First-principles data

porous organosilicate glass (SiCOH) with two methyl groups to three Si (modelled as Si27C18O45H54), one CH4 molecule, at one cell's lowest site, centred 2.9 Å from the nearest atom of the undisturbed glass, closest contacts H to H 2.53 Å and H to H 2.56 Å by rev-vdW-DF2 on r2SCAN+rVV10 geometries (remark: not checked against measurements; the glass is a bond-switching model) => solution energy (from the free gas, negative if bound) -0.28 eV
extra ruthenium atom in amorphous hydrogenated silicon carbide (a-SiC:H) with H content of 42%, q = -1, E_F = E_g/2 above the VBM, average of the lowest-energy sites of all cells by r2SCAN+rVV10 on r2SCAN geometries (remark: not checked against measurements; the glass is a bond-switching model) => solution energy (against bulk Ru) 1.63 eV, solution energy (against a free Ru atom) -5.04 eV
an extra Nb atom in amorphous Ru50Ta50, relaxed from the largest voids, mean over sites by r2SCAN (remark: not checked against measurements; a learned potential made the glass) => solution energy (against bulk Nb) 0.74 eV
columbium [Im3̄m, No. 229], H–vacancy complex, vacancy creation plus H insertion from a H₂ gas reservoir, H–Nb coordination number 5 by r2SCAN (remark: not checked against measurements) => solution energy (without zero-point energy) 2.04 eV, solution energy (with zero-point energy) 2.05 eV
ruthenium monosilicide [Pm3̄m, No. 221], B interstitial (Bᵢ), lowest-energy site, B coordinated by 2 Si and 4 Ru, B from B₂H₆ with H₂ as by-product by RPBE on rescaled r2SCAN geometries (remark: not checked against measurements) => solution energy (without zero-point energy) 2.63 eV, solution energy (with zero-point energy from r2SCAN) 2.33 eV
Ni3Si [Pm-3m], B trapped at a vacancy of Ni, B next to 8 Ni and 4 Si, including the vacancy's formation, B taken from α-rhombohedral B, removed Ni referred to the pure element by RPBE on rescaled r2SCAN geometries (remark: not checked against measurements) => solution energy (without zero-point energy) 1.05 eV
elemental ruthenium [P6₃/mmc, No. 194], O–vacancy complex, O coordinated by 3 Ru, vacancy formation energy included, O from H₂O releasing H₂ by PBEsol on rescaled r2SCAN geometries (remark: not checked against measurements) => solution energy (without zero-point energy) 4.17 eV, solution energy (with zero-point energy from r2SCAN) 3.96 eV
copper dialuminide [I4/mcm, No. 140], In dopant on an Al site (InAl), Δμ_i ≤ 0 and vacancy E_f ≥ 0 as the only bounds on the rich limits, no limits from other compounds by r2SCAN (remark: not checked against measurements) => solution energy (Cu-rich, In from bulk In) 0.43 eV, solution energy (Al-rich, In from bulk In) 0.67 eV